DFT results

Ba2ZnO2I2 (C2/m, monoclinic) by DD-PBE0 → calculated band gap Eg 5.24 eV
distrontium silicate (I4/mmm, tetragonal) by rigid-ion Morse (force field) → elastic stiffness coefficient c44 51.52 GPa, Poisson's ratio (Hill) 0.320, longitudinal sound velocity vl (polycrystalline) 6.344 km s⁻¹, S-wave velocity of the polycrystalline material 3.267 km s⁻¹, Debye temperature derived from elastic moduli 469.5 K